{"formula": "O6 P2 Ti1", "sg": "R-3", "xc": "r²SCAN+rVV10", "volumetric mass density [g/cm³]": 2.96, "energy above the lowest-energy combination of other phases [meV per atom]": 37, "cohesive energy Ec [eV per atom]": 5.85}
{"formula": "L12 LaPb3", "xc": "r2SCAN", "formation energy [eV per atom]": -0.55, "expt.": "formation enthalpy -49.18 kcal/mol (AuCu3 type, 298 K, DTA)"}
{"formula": "Al2 Ra1 Se4", "sg": "P2/m", "xc": "HSEsol", "mean atomic volume [Å^3/atom]": 31.4}
{"formula": "B1 Pt3 Y1", "sg": "P4mm", "xc": "r2SCAN", "magnetization M [μ_B/atom]": 0.00}
{"formula": "Ir4 Pt2 Sc1 Ta1", "sg": "P4/mmm", "xc": "PBE", "mean atomic volume [Å^3/atom]": 15.4}
{"formula": "Al1 Ni1 O2", "sg": "R-3m", "xc": "r²SCAN+U", "shear modulus of elasticity [GPa]": 93, "Young's modulus of elasticity [GPa]": 239}
{"formula": "Co2 Rh1 Sn2", "sg": "Pmc21", "xc": "r2SCAN", "formation energy [eV per atom]": -0.05}
{"formula": "B1 Cu2 La1 S4", "sg": "I-42m", "xc": "r2SCAN", "mean atomic volume [Å^3/atom]": 17.4}
{"formula": "PtCOI2", "sg": "P-1", "xc": "r²SCAN+D4", "volumetric mass density [g/cm³]": 5.28, "energy above the lowest-energy combination of other phases [meV per atom]": 107}
{"formula": "Cs2 I6 Tc1", "sg": "P-3m1", "xc": "r²SCAN+rVV10", "mean atomic volume [Å^3/atom]": 41.1}
{"formula": "B10 In2 Nb2 Ti5", "sg": "P3m1", "case": "spin-paired calculation", "xc": "PBE", "volumetric mass density [g/cm³]": 6.03, "cohesive energy Ec [eV per atom]": 6.50, "total DOS at the Fermi energy [per eV per atom]": 0.24}
{"formula": "Cd1 Hg3 Se4", "sg": "I-42m", "xc": "HSE06", "calculated smallest direct band-gap energy Eg,dir [eV]": 0.23}